Calculated properties

| Crystal | Symmetry | Case | Method | Result | experiment |
|---|---|---|---|---|---|
| Mn2MoF7 | C2 | - | DFT (r2SCAN) | ρ 4.11 g/cm^3; energy above the convex hull of competing phases 52 meV/atom; cohesive energy of the solid 4.55 eV/atom | - |
| AgF3 | R-3c | - | DFT (r2SCAN) | ρ 4.49 g/cm^3 | - |
| RbYO$_{2}$ | R$\bar{3}$m | - | DFT (PBE) | ρ 4.91 g/cm^3; energy above the convex hull of competing phases -80 meV/atom; cohesive energy of the solid 5.49 eV/atom | - |
| BaCrAs | P4/nmm | - | DFT (r2SCAN) | ρ 5.61 g/cm^3; energy above the convex hull of competing phases 110 meV/atom; cohesive energy of the solid 3.57 eV/atom; electronic density of states at the Fermi level N(E$_{F}$) 0.07 per eV per atom | - |
| CaBrCl | P2$_{1}$/c | - | DFT (PBE) | ρ 2.91 g/cm^3; energy above the convex hull of competing phases 33 meV/atom; cohesive energy of the solid 3.80 eV/atom | - |
| RbCoBr$_{3}$ | P6$_{3}$/mmc | - | r2SCAN+rVV10 | ρ 4.46 g/cm^3; energy above the convex hull of competing phases -3 meV/atom; cohesive energy of the solid 3.25 eV/atom | - |
| BaMn$_{2}$N$_{2}$ | P2$_{1}$/c | - | DFT (r2SCAN) | ρ 5.41 g/cm^3; energy above the convex hull of competing phases 42 meV/atom; cohesive energy of the solid 4.25 eV/atom | - |
| ZnAl4TcS8 | #8 | - | r2SCAN+rVV10 | ρ 3.56 g/cm^3; energy above the convex hull of competing phases 41 meV/atom; cohesive energy of the solid 4.52 eV/atom | - |
| ZnGaZrN$_{3}$ | R3m | - | DFT (r2SCAN) | ρ 6.19 g/cm^3; energy above the convex hull of competing phases 15 meV/atom; cohesive energy of the solid 5.01 eV/atom | - |
| CaF$_{2}$·6H$_{2}$O | R$\bar{3}$ | - | r2SCAN+D3 | ρ 1.93 g/cm^3; energy above the convex hull of competing phases 24 meV/atom | - |
| Li$_{2}$CuNbO$_{4}$ | Cmcm | nonmagnetic calculation | DFT (r2SCAN) | ρ 3.93 g/cm^3; cohesive energy of the solid 5.29 eV/atom | - |
| BaMnAsP | Imm2 | - | DFT (r2SCAN) | ρ 5.07 g/cm^3; energy above the convex hull of competing phases 26 meV/atom; cohesive energy of the solid 3.88 eV/atom | - |
| BaZnSn$_{2}$S$_{6}$ | P1 | - | r2SCAN+rVV10 | ρ 4.18 g/cm^3; energy above the convex hull of competing phases 61 meV/atom; cohesive energy of the solid 3.91 eV/atom | - |
| HCl | Cmc2$_{1}$ | - | r2SCAN+rVV10 | ρ 1.68 g/cm^3; energy above the convex hull of competing phases -526 meV/atom; cohesive energy of the solid 2.46 eV/atom | density = 1.507 g/cm³ (rhombic, 81 K) |
| Mn2Ni3Ge | P63/mmc | - | r2SCAN+rVV10 | ρ 8.06 g/cm^3; energy above the convex hull of competing phases -13 meV/atom; cohesive energy of the solid 4.61 eV/atom; electronic density of states at the Fermi level N(E$_{F}$) 0.51 per eV per atom | - |
| Y$_{2}$CuGe$_{2}$ | C2/m | - | DFT (r2SCAN) | ρ 6.36 g/cm^3; cohesive energy of the solid 4.78 eV/atom; electronic density of states at the Fermi level N(E$_{F}$) 0.423 per eV per atom | - |
| LiYSi | P-62m | - | DFT (r2SCAN) | ρ 3.40 g/cm^3; energy above the convex hull of competing phases -68 meV/atom; cohesive energy of the solid 4.12 eV/atom; electronic density of states at the Fermi level N(E$_{F}$) 0.06 per eV per atom | - |
| Y$_{2}$B$_{3}$C$_{2}$ | Cmmm | - | DFT (r2SCAN) | ρ 4.59 g/cm^3; energy above the convex hull of competing phases 3 meV/atom; cohesive energy of the solid 6.61 eV/atom; electronic density of states at the Fermi level N(E$_{F}$) 0.29 per eV per atom | - |
| FeAu3 | P4/mmm | - | DFT (r2SCAN) | ρ 16.19 g/cm^3; energy above the convex hull of competing phases 122 meV/atom; cohesive energy of the solid 3.61 eV/atom; electronic density of states at the Fermi level N(E$_{F}$) 0.60 per eV per atom | - |
| Ba$_{2}$PoI$_{2}$ | R$\bar{3}$m | - | rev-vdW-DF2 | ρ 5.04 g/cm^3 | - |
| CaCo$_{2}$Sb$_{2}$ | P4/nmm | - | DFT (PBE) | ρ 6.79 g/cm^3; energy above the convex hull of competing phases 99 meV/atom; cohesive energy of the solid 3.79 eV/atom; electronic density of states at the Fermi level N(E$_{F}$) 0.60 per eV per atom | - |
| K$_{2}$LiBi | Cmcm | - | DFT (r2SCAN) | ρ 3.26 g/cm^3; cohesive energy of the solid 1.95 eV/atom | - |
| tetragonal antiperovskite Li$_{2}$(OH)Cl | - | - | r2SCAN+D4 | ρ 1.94 g/cm^3; energy above the convex hull of competing phases 7 meV/atom | - |
| Li$_{3}$Sc$_{3}$Nb$_{2}$C$_{4}$ | R$\bar{3}$m | - | DFT (PBEsol) | ρ 3.56 g/cm^3; electronic density of states at the Fermi level N(E$_{F}$) 0.41 per eV per atom | - |